Calculated properties

ωB97M-V/SMD//B3LYP-D4 with no outer waters predicts that the aqueous [Ru(C2H3N3)(H2O)5]³⁺ ion (octahedral, doublet, ligand bound by 1 ring N, protonated at ring N; ligand, in any protonation state: 1,2,4-triazole) has an intrinsic atomic orbital charge on Ru of 1.40 e, an intrinsic atomic orbital charge on the 1,2,4-triazole ligand of 0.39 e, a mean intrinsic atomic orbital charge per water ligand of 0.24 e, an intrinsic atomic orbital charge on the most positive H of 0.458 e and a spin population on Ru of 0.93.

ωB97M-V/SMD//B3LYP-D4 with no outer waters predicts that the [Ru(NH3)5(OH)]²⁺ complex in water (octahedral, doublet) has an intrinsic atomic orbital charge on Ru of 1.20 e, a mean intrinsic atomic orbital charge per ammonia ligand of 0.26 e, an intrinsic atomic orbital charge on the hydroxide ligand of -0.52 e, an intrinsic atomic orbital charge on the most positive H of 0.376 e and a spin population on Ru of 0.91.